DFT results

The Ga-Ta pair (Ga_Zr–Ta_Zr) in monoclinic ZrO₂ (P2₁/c) was studied in hybrid DFT (HSE06), where its metastable (-2/-1) level relative to the valence band maximum equals 5.20 eV and its metastable (-2/-1) level's depth below the conduction band minimum equals 0.01 eV.
The N-vacancy pair (N_O–V_O) in monoclinic HfO₂ (P2₁/c) was studied in hybrid DFT (HSE06), where its metastable (+2/+3) level relative to the valence band maximum equals 1.47 eV, its metastable (+2/+3) level's depth below the conduction band minimum equals 4.21 eV, its metastable (+1/+2) level relative to the valence band maximum equals 1.09 eV and its metastable (+1/+2) level's depth below the conduction band minimum equals 4.60 eV.
Within hybrid DFT (HSE06), the N-vacancy pair (N_P–V_In) in zincblende InP (F-43m) (remark: N_P–v_In(+1) can rearrange into a lower defect; the host may rearrange around N_P–v_In(+1); N_P–v_In(0) can rearrange into a lower defect; the host may rearrange around N_P–v_In(0); N_P–v_In can rearrange into a lower defect) is found to have a metastable (0/+1) level relative to the valence band maximum of 1.06 eV and a metastable (0/+1) level's depth below the conduction band minimum of 0.29 eV.
Within DFT (r2SCAN), the B-vacancy pair (B_Be–V_O) in bromellite (BeO) (remark: B_Be–v_O can rearrange into a lower defect) is found to have a metastable (+2/+3) level relative to the valence band maximum of 2.52 eV, a metastable (+1/+2) level relative to the valence band maximum of 2.51 eV, a metastable (0/+1) level relative to the valence band maximum of 5.93 eV, a metastable (-1/0) level relative to the valence band maximum of 5.91 eV and a metastable (-2/-1) level relative to the valence band maximum of 7.62 eV.
Within hybrid DFT (HSE06), the Ca-Ca pair (Ca_Y–Ca_Y) in C-type Y₂O₃ is found to have a metastable (-1/0) level relative to the valence band maximum of 1.15 eV, a metastable (-1/0) level's depth below the conduction band minimum of 4.50 eV, a metastable (-2/-1) level relative to the valence band maximum of 1.10 eV and a metastable (-2/-1) level's depth below the conduction band minimum of 4.56 eV.
Within hybrid DFT (HSE06), a N-on-O substitution in cubic Sc₂O₃ (Ia-3) is found to have a metastable (0/+1) level relative to the valence band maximum of 1.87 eV and a metastable (0/+1) level's depth below the conduction band minimum of 3.83 eV.
Within hybrid DFT (HSE06), Si on Al's site next to interstitial N in wurtzite AlN (P63mc) (remark: the host may rearrange around Si_Al–N_i(-2)) is found to have a metastable (-2/-1) level relative to the valence band maximum of 3.85 eV and a metastable (-2/-1) level's depth below the conduction band minimum of 1.75 eV.
Within DFT (r2SCAN), the F-vacancy pair (F_O–V_Hf) in monoclinic ordered Hf₀.₅Zr₀.₅O₂ (Pc) (long-range-ordered alloy) (remark: F_O–v_Hf can rearrange into a lower defect) is found to have a metastable (-2/-1) level relative to the valence band maximum of 0.97 eV and a metastable (-3/-2) level relative to the valence band maximum of 0.69 eV.
Within DFT (r2SCAN), the Mg-Si pair (Mg_Al–Si_Al) in corundum (Al₂O₃) (remark: some electrons of Mg_Al–Si_Al(-4) may be the host's own) is found to have a metastable (-4/-3) level relative to the valence band maximum of 7.42 eV.
Within hybrid DFT (HSE06), the vacancy-H pair (V_In–Hᵢ) in cubic In₂O₃ (remark: the host may rearrange around v_In–H_i(+1)) is found to have a metastable (0/+1) level relative to the valence band maximum of 1.74 eV and a metastable (0/+1) level's depth below the conduction band minimum of 0.86 eV.
The Be-Cd pair (Be_Ga–Cd_Ga) in alpha-GaN was studied in hybrid DFT (HSE06) (remark: the host may rearrange around Be_Ga–Cd_Ga(+1)), where its metastable (0/+1) level relative to the valence band maximum equals 0.50 eV and its metastable (0/+1) level's depth below the conduction band minimum equals 2.69 eV.
The F-F pair (F_O–F_O) in cubic MgO (Fm-3m) was studied in DFT (r2SCAN), where its metastable (+1/+2) level relative to the valence band maximum equals 5.25 eV and its metastable (0/+1) level relative to the valence band maximum equals 5.32 eV.